Calculated properties

BaPb₂SrO₄ (Cmmm, No. 65)
functional: LDA (VWN)
remark: doubtful: it includes the strain energy of another functional's geometry
energy relative to the composition-weighted average of Ba₃SrO₄ and Pb₃SrO₄ in their Cmmm forms: -36.88 meV per atom

Ba₂PbSrO₄ (Cmmm, No. 65)
functional: LDA (VWN)
remark: doubtful: it includes the strain energy of another functional's geometry
energy relative to the composition-weighted average of Ba₃SrO₄ and Pb₃SrO₄ in their Cmmm forms: -6.489 meV per atom